Ti3V in Cmcm by PBEsol => formation energy 0.06 eV per atom
Ti6Nb4CoPd in I4/mmm by MS0 => electronic density of states near the Fermi level (within about 0.4 eV) 1.269 states/eV per atom
BaN3Cl in P21/m by HSE06 => mean atomic volume 19.7 A^3/atom
Hg3Zn4Te7 in I-4m2 by PBEsol (remark: doubtful: the gap is so narrow that the bands may be inverted) => harmonic average of the effective mass of holes over crystal directions 0.051 m_e
Sc3TiSn2N2 in P3m1 by PBEsol+DMFT => largest lasting magnetic moment of any d shell in the paramagnetic regime 0.149 Bohr magnetons, largest instantaneous d-shell magnetic moment 1.575 Bohr magnetons, quasiparticle mass enhancement 1.096
Ti3O in R-3c by WC => calculated energy band gap 0.00 eV
LaHfIr2 in P4/mmm by LDA => electronic density of states near the Fermi level (within about 0.2 eV) 0.813 states/eV per atom, mean Fermi velocity ⟨v_F⟩ 3.461 10⁵ m/s
Na2InAsI6 in R3 by TASK => harmonic average of the effective mass of holes over crystal directions 0.267 m_e
Sr2TeBr2 in R-3m, ε_[0001] = +0.75%, uniaxial by DD-RSH-CAM => calculated energy band gap 4.81 eV
TiNbAlC in P63mc by TPSS (remark: doubtful: it includes the strain energy of another functional's geometry) => total-energy difference E − E_P-6m2 1.68 meV per atom
K2ZnSiTe4 in I-42m by PET-OMat-S+D3(BJ) (machine-learned potential) => elastic constant C44 12.17 GPa, highest zone-center phonon frequency of the computed cell 348.6 cm^-1, ν_H 0.244, v_L (polycrystal) 2.848 km s⁻¹, polycrystalline shear wave velocity 1.657 km s⁻¹, Debye temperature from elastic wave velocities 175.2 K
K3TlBr4 in Pm-3m by LDA => mean atomic volume 32.5 A^3/atom
TaPd2Al in Cmmm by HSE06 => mean atomic volume 15.0 A^3/atom
Zn3SnS4 in P4/mmm by PET-OMAD-S (machine-learned potential) => formation energy -0.47 eV per atom
Ba2Bi2S5 in C2/m by r²SCAN => avg. distance from Ba to its 7 NNs 3.252 angstrom
Al4NAs2Sb in I-4 by PBEsol => mean atomic volume 20.1 A^3/atom
ordered Cd0.75Zn0.25Pt in I4/mmm by optPBE-vdW => electronic density of states near the Fermi level (within about 0.2 eV) 0.268 states/eV per atom
B3P2Sb in Imm2, at 6 GPa by MS-B86bl => mean atomic volume 13.1 A^3/atom
CaRhCoP2 in I-4m2, +3% [110]/[001] shear strain by HSE06 (remark: doubtful: the cells may differ in a second way, such as a distortion that only some of them made, so their differences needn't come from the stated change) => electronic density of states near the Fermi level (within about 0.2 eV) 0.322 states/eV per atom, spin polarization near E_F -1.82 %, max. atomic spin moment m_s 1.669 Bohr magnetons, E(ε) − E(0) 0.286 meV per atom, shear stress τ 2.083 GPa
InSb2O4Br in P4/mmm by TASK => electron band mass 0.28 m_e
ordered Sr0.25Ca0.75S in P4/mmm, ε_[110] = -0.75%, uniaxial by PBEsol (remark: without LO-TO splitting) => maximum zone-center phonon frequency (no LO-TO splitting) 284 cm^-1
cassiterite (stannic oxide), ε_[100] = +2.4%, uniaxial by DSH => calculated minimum direct band gap 4.055 eV [observed: unstrained SnO2 (rutile, P42/mnm): band gap 3.6 eV (direct, low temperature)]
CuInW2O8 in C2/c by HSE06 => calculated energy band gap 2.13 eV
Ni3Ga2Al in P4/mmm by r²SCAN => ρ_ph(300 K) in the ab plane 8.625 μΩ·cm, ρ_c (phonon-limited, 300 K) 9.950 μΩ·cm, electron-phonon mass enhancement parameter λ 0.388, mean free path l_e of conduction electrons at 300 K 11.14 nm